Calculated properties

## C8H12N2O3 (space group P21)
r²SCAN+rVV10 shifted to the HSE06 gap results
zero-frequency electronic refractive index: 1.63
optical dielectric constant: 2.67
real refractive index (589 nm): 1.65
birefringence in the long-wavelength limit: 0.139
birefringence at a wavelength of 589 nm: 0.150
Abbe's number: 54

## Sr2LaRuO6 (space group C2/m)
DFT-r2SCAN results
principal EFG component Vzz at the Sr site: -4.52 ×10²¹ V/m²
electric field gradient asymmetry η at the strontium nucleus: 0.84
modulus of the strontium nuclear quadrupole coupling e²Qq/h: 33.3 MHz
highest Sr NQR frequency: 5.22 MHz
principal EFG component Vzz at the La site: -9.32 ×10²¹ V/m²
electric field gradient asymmetry η at the lanthanum nucleus: 0.09

## ZrI4 (space group C2/c)
DFT-HSE06 results
calculated band gap Eg: 2.56 eV

## Rb2CuI2Cl2 (space group Cmce)
r²SCAN+rVV10 results
net magnetic moment μ: 0.00 μ_B/atom

## La2Ga3Ge (space group Pmm2)
DFT-r2SCAN results
L* value: 73
CIE a*: 8
CIELAB b*: 2
CIELAB chroma C*: 8

## Fe3PtAs4 (space group Pm)
DFT-r2SCAN results
total spin mag. moment incl. SO coupling: 2.16 μB per formula unit

## FeRuRhSi (space group F-43m)
DFT-r2SCAN results
3d orbital population per Fe atom (occupied states): 6.5
iron 3d band centre (filled states only, Fermi level at zero): -4.28 eV
4d orbital population per Ru atom (occupied states): 7.6
ruthenium 4d band centre (filled states only, Fermi level at zero): -3.39 eV
4d orbital population per Rh atom (occupied states): 8.4
rhodium 4d band centre (filled states only, Fermi level at zero): -3.96 eV

## SrCuBiAs (space group P4/nmm)
r²SCAN+rVV10 results
average Bader volume of Sr: 19.7 Å^3
average Bader volume of Cu: 14.3 Å^3
average Bader volume of Bi: 36.6 Å^3
average Bader volume of As: 28.9 Å^3